Computed values

Compound, Symmetry, System, Functional, Remark, Result
"Si(100)-(2×1), with one H on each dimer atom", -, "etch step (*Si)2(*SiH)Si(OH) + H2O(g) → (*Si)(*SiH)Si(OH)2 + *SiH (H2O breaking the Si-Si back bond), 1.18 nm² cell", rev-vdW-DF2//r2SCAN+rVV10, not checked against measurements, "adsorption energy before reaction (negative if bound) -0.47 eV; reaction energy (from the separated reactants to the product) -0.28 eV; reaction energy (from the separated reactants to the product, at the best site found) -0.32 eV"
anatase TiO2 with 2 Ga for Ti and 2 Sb for Ti in 8 formula units, -, "lowest arrangement found, stress-free, space group P2, the ideal anatase cell's axes a ≤ b", r2SCAN+rVV10, not checked against measurements; includes local shifts around the defects, mean polar displacement of Ti along a 0.033 Å; mean polar displacement of Ti along b 0.033 Å; mean polar displacement of Ti along c 0.000 Å; ionic polarization from formal charges 2.3 μC/cm²
"RuCp2 adsorbed on AlN(0001), with NH2 on three in four of the top Al atoms and NH3 on the rest", -, "coverage 1.00 per nm², intact", r2SCAN+rVV10, the slab has an unscreened polarization field, deformation energy of the surface 0.01 eV; deformation energy of the adsorbate 0.00 eV; interaction energy of the deformed adsorbate and surface -0.52 eV; nonlocal dispersion term of the adsorption energy -0.39 eV
CH adsorbed on Mo(110), -, 1.12 nm² surface supercell, rev-vdW-DF2, -, work function (7.1 per nm²) 4.54 eV; mean Bader charge per adsorbate (7.1 per nm²) -0.91 e; work function (8.9 per nm²) 4.47 eV; mean Bader charge per adsorbate (8.9 per nm²) -0.88 e; work function (10.7 per nm²) 4.49 eV; mean Bader charge per adsorbate (10.7 per nm²) -0.84 e
rhombohedral BaTiO3, R3m, Ga on Ba's site, r²SCAN, -, Bader charge of the Ga atom (defect charge +1) 1.88 e; Bader charge of the Ga atom (defect charge -1) 0.78 e
amorphous InGaZnO4, -, "Zn atom (bonded to 5 O; 3.85 Å from the defect) at an O vacancy (charge 0; the missing O was bonded to 3 In and 1 Ga; nearest metals Ga at 1.4 Å, In at 1.9 Å, In at 2.2 Å, In at 2.6 Å and Ga at 3.4 Å)", r²SCAN, not checked against measurements; a learned potential made the glass; with the core hole its sign may differ, initial-state Zn 1s binding-energy shift (relative to its element's mean in the defect-free film) 0.23 eV; initial-state Zn 1s binding-energy shift (relative to the same atom without the defect) -0.02 eV
gas-phase silylation reaction Ni(CH2CHCH2)2 + SiH4 → Ni(CH2CHCH2)(SiH3) + CH3CHCH2, -, -, ωB97X-D3(BJ), -, Ni-C distance (reacting bond in the first reactant) 1.97 Å; Ni-C Mayer bond order (reacting bond in the first reactant) 1.75; Hirshfeld charge on the Ni in the first reactant 0.10 e; H-Si distance (reacting bond in the second reactant) 1.48 Å; H-Si Mayer bond order (reacting bond in the second reactant) 0.96
CoSi2, Fm-3m, "fluorite structure, under hydrostatic tensile loading", r²SCAN, -, "shortest Co-Si distance (among the unstrained crystal's neighbours, at the highest stress) 2.62 Å; longest Co-Si distance (among the unstrained crystal's neighbours, at the highest stress) 2.62 Å; shortest Si-Si distance (among the unstrained crystal's neighbours, at the highest stress) 3.03 Å; longest Si-Si distance (among the unstrained crystal's neighbours, at the highest stress) 3.03 Å"
gaseous Mo(iPrCp)2, -, name: bis(isopropylcyclopentadienyl)molybdenum, ωB97M-V//ωB97X-D3(BJ), -, Mo 4d share of the orbital emptied by vertical ionization 80 %; C 2p share of the orbital emptied by vertical ionization 19 %; root-mean-square radius of the orbital emptied by vertical ionization 1.6 Å
"AlN (wurtzite), Ca content 16.7% and Si content 16.7% of cation sites", -, "(0001) monodomain film, in-plane biaxial strain -1%, a single quasi-random Al32Ca8Si8N48 configuration", PBEsol, not checked against measurements, "piezoelectric constant e31 -0.68 C/m²; piezoelectric constant e15 -0.46 C/m²; piezoelectric constant e31,f of a clamped film -1.03 C/m²"
clean (110) surface of tungsten, -, "tetraisopropoxohafnium adsorbed on a full inhibitor layer of acetylacetone (enol) (bound by Hacac → C5H7O2* + ½ H2; 2.7 per nm²), A = 1.48 nm², P = 10 Pa", transition-state theory on rev-vdW-DF2//r2SCAN+rVV10, not checked against measurements; with estimated vibrations, "log10 of the equilibrium fractional coverage by the intact molecule, ignoring reactions (250 °C) -9.6"
amorphous SiO2 with 4.1 OH/nm², -, "reaction O-H* + MoCl5 → O-MoCl4* + HCl at a full inhibitor layer of bis(dimethylamino)dimethylsilane (bound by SiMe2(NMe2)2 + H* → SiC4H12N* + C2H7N; 2.1 per nm²), 1.45 nm² surface unit cell", r2SCAN+rVV10, one patch of a glass that a learned potential made; the slab has a lower form, reacting H-Cl distance at the transition state 1.50 Å; reacting Mo-O distance at the transition state 1.99 Å; reacting O-H distance at the transition state (shortest of 3) 1.01 Å; reacting O-H distance at the transition state (longest of 3) 1.53 Å; reacting Mo-Cl distance at the transition state 2.61 Å
monoclinic HfO2(-111) hydroxylated to 2.3 bridged and 2.3 terminal OH groups/nm², -, "C atom (bonded to 2 F and 2 C; one of 4 alike) of intact adsorbed octafluorocyclobutane, 0.76 nm⁻² coverage", r2SCAN ΔSCF on r2SCAN+rVV10 geometries, "its lab check passed, but had no case like this", "core-level C 1s binding energy (from the vacuum level of the adsorbate-free surface, calibrated to one measured line) 296.63 eV"
non-crystalline Si3N4 with 4.3 surface NH2 and 4.3 surface NH per square nanometer, -, "reaction N-H* + MoCl5 → N-MoCl4* + HCl at a full inhibitor layer of 1,2,4-triazole (bound by triazole + NH2* → C2H2N3* + NH3; 3.4 per nm²), less one molecule per cell,, 1.16 nm² surface unit cell", r2SCAN+rVV10, not checked against measurements; its edge-sharing tetrahedra may be unusually reactive; one patch of a glass that a learned potential made; the slab has a lower form, reaction energy (from the separated reactants to the adsorbed products) -0.42 eV; reaction energy (from the separated reactants to the separated products) -0.17 eV
cleavage of the Si–Si bond in the Si cluster model SiH(SiH3)2-SiH3 by aqueous F⁻, -, "with 3 extra water molecules treated explicitly, 1 mol L⁻¹ etchant, direct pathway involving no adduct", LC-ωPBE-D3(BJ)/SMD//B3LYP-D4, this method missed its lab check, "Gibbs energy barrier at 25 °C (largest rise from the reactants or any minimum reached first) 138.3 kJ/mol; log10 of the Eyring rate per bond in s⁻¹ (25 °C, 1 mol/L of etchant) -11.4"
CaF2, Fm-3m, "H interstitial, most stable geometry for each charge state", HSE06, not checked against measurements, "lowest principal value of the elastic dipole (positive if it expands the crystal) (charge +1, Fermi level at the valence band top) 1.1 eV; middle principal value of the elastic dipole (positive if it expands the crystal) (charge +1, Fermi level at the valence band top) 2.0 eV; highest principal value of the elastic dipole (positive if it expands the crystal) (charge +1, Fermi level at the valence band top) 7.6 eV"
gas-phase abstraction reaction of ScCl3 with SiH3 to give ScCl2 and SiH3Cl, -, -, transition-state theory with Eckart tunneling on PBE0-D3(BJ)//ωB97X-D3(BJ), "not checked against measurements; in ωB97M-V at 300 °C it's limited by the products' separation, so only an upper bound; overstated, as the saddle lies below the reactants", "log10 of the rate constant in cm³ molecule⁻¹ s⁻¹ (100 °C, high-pressure limit) -17.1; log10 of the rate constant in cm³ molecule⁻¹ s⁻¹ (200 °C, high-pressure limit) -15.5; log10 of the rate constant in cm³ molecule⁻¹ s⁻¹ (300 °C, high-pressure limit) -14.5; log10 of the rate constant in cm³ molecule⁻¹ s⁻¹ (400 °C, high-pressure limit) -13.8"
RuAl, Pm-3m, "O-O pair (interstitial O), CsCl type structure, 108-site supercell, 2.38 Å apart, sharing 1 host neighbour, each O beside 2 Al and 2 Ru", r²SCAN, -, change in the relaxation volume on pairing 0.8 Å³; largest displacement of a host atom 0.36 Å; Bader charge of O -1.40 e; shortest O-Al distance 1.78 Å
the reaction CH3N(CH3)CH2CHN(CH2)CH2* → CH2CHN(CH2)CH2* + N(CH3)2* on Si-terminated NiSi2(111), -, -, rev-vdW-DF2, not checked against measurements, reaction energy (each species adsorbed separately) -0.79 eV
ferroelectric orthorhombic ZrO2, -, Zr-site Mg, r²SCAN, this charge state isn't settled, Bader charge of the Mg atom (defect charge +1) 1.77 e
zinc-blende SiGe, F-43m, "vacancy of Ge next to a vacancy of Si, an ordered alloy, charge -3, spin 1/2, about C1 symmetry, nucleus: Si with 3 Ge at 2.41 to 2.51 Å, 5.55 Å from the atom with the most spin", HSE06, "sensitive to the k-mesh; rough, as it's sensitive to the k-mesh; the isotropic part lacks core polarization", principal ²⁹Si hyperfine value (smallest in size) 57.3 MHz; principal ²⁹Si hyperfine value (middle in size) 57.8 MHz; principal ²⁹Si hyperfine value (largest in size) 63.3 MHz